First-principles data

formula; space group; theory; remark; mean density of states in a window of roughly ±0.2 eV centred on EF [states/eV per atom]
SrRh2P2; I4/mmm; DFT-PBEsol; -; 0.619
MgNd₂Cu₂; P4/mbm, #127; DFT-PBEsol; doubtful; 2.975